{"formula": "monoclinic ordered Zr0.5Ti0.5Cl3", "sg": "C2", "xc": "r2SCAN+rVV10", "mean atomic volume [Å^3/atom]": 24.4}
{"formula": "ZrVGe", "sg": "I4/mmm", "xc": "r2SCAN", "ρ_calc [g cm⁻³]": 7.04, "DOS(E_F) [per eV per atom]": 0.48}